Computed values

At the r²SCAN level, batisite (Ti2BaNa2Si4O14) [Ima2, No. 46] shows an energy of formation of -3.1 eV per atom.
At the r²SCAN level, Al2FeCr [Fm-3m, No. 225] shows an elastic constant (C11) of 201 GPa, an elastic constant (C12) of 90.3 GPa and an elastic constant (C44) of 139 GPa.
According to r²SCAN, RuFeHfSc [P4mm, No. 99] has a mean Bader basin volume (Sc) of 10.6 Å³, a mean Bader basin volume (Hf) of 13.8 Å³, a mean Bader basin volume (Fe) of 19.1 Å³ and a mean Bader basin volume (Ru) of 22.3 Å³.
At the r²SCAN level, NiLa3SiS7 [P1, No. 1] shows an electron mass (at 2° from c) of 7.7 m_e and an electron mass (at 24° from [11−1]) of 48 m_e.
At the HSE06 level, TlRb4I5 [Immm, No. 71] shows a theoretical least direct gap of 4.17 eV, a theoretical band gap with spin-orbit coupling of 3.59 eV and a theoretical least direct gap with spin-orbit coupling of 3.63 eV.
At the r²SCAN level, Rh2Sr2Sb [C2/c, No. 15] shows a mean Bader charge (Sr) of 1.31 e, a mean Bader charge (Rh) of -1.10 e and a mean Bader charge (Sb) of -0.43 e.
According to r²SCAN, GaCrY2C [P4/mmm, No. 123] has a resistivity times mean free path along worst axis of 39.0 ×10⁻¹⁶ Ω m².
According to r2SCAN shifted to the HSE06 gap, YbIrF7 [P21] has a refractive index at 589 nm (nearly perpendicular to the ab plane) of 2.43, a refractive index at 589 nm (at 6° from a) of 2.99 and a refractive index at 589 nm (along b) of 2.99.
At the r2SCAN+rVV10 level, Y5PTe5 [C2/m, No. 12] shows an absorption of a small sphere in water (400 to 700 nm) of 7.2 μm²/μm³ and an absorption of a small sphere in water (700 to 1350 nm) of 13 μm²/μm³.
At the r²SCAN level, GaIn2Mg8 [Immm, No. 71] shows a colour CIELAB (L*) of 91, a colour CIELAB (a*) of 0.00, a colour CIELAB (b*) of -2 and a colour CIELAB (C*) of 2.
According to r²SCAN, GaAuMg4 [P4/mmm, No. 123] has an interband ε2 (3 eV) of 12 and an interband ε2 (5 eV) of 2.8.
According to r²SCAN, Y2Pt4AuGa3 [P-4m2] has an electrons per atom (filled shells, Y 4d) of 1.9, a band centre from the Fermi level (filled shells, Y 4d) of -2.98 eV, an electrons per atom (filled shells, Pt 5d) of 9.0, a band centre from the Fermi level (filled shells, Pt 5d) of -3.66 eV, an electrons per atom (filled shells, Au 5d) of 9.6 and a band centre from the Fermi level (filled shells, Au 5d) of -4.85 eV.
According to r²SCAN, Au3Pd2Ti [P2_1/m, No. 11] has a reflectance (450 nm) of 61 %, a reflectance (550 nm) of 64 %, a reflectance (633 nm) of 61 % and a reflectance (650 nm) of 60 %.
At the r²SCAN level, Bi3O2(PO4)2 [P-1] shows a magnetisation of 0.055 T and a spin polarisation at Fermi level of -50 %.
According to r²SCAN, VFe2Se4 [C2/m, No. 12] has an elastic constant (C44) of 35.2 GPa, an elastic constant (C55) of 23.1 GPa, an elastic constant (C66) of 17.7 GPa, an elastic constant (C15) of 13.0 GPa, an elastic constant (C25) of 9.4 GPa and an elastic constant (C35) of 28.7 GPa.
At the r2SCAN+rVV10 shifted to the HSE06 gap level, C6H12N2O3 [P-1] shows a refractive index at 589 nm (at 56° from a) of 1.56, a refractive index at 589 nm (at 37° from a) of 1.61 and a refractive index at 589 nm (at 40° from c) of 1.69.